NiPd5Tl2H2 (P4/mmm, No. 123) by DFT-PBEsol => volume 13 Å³ per atom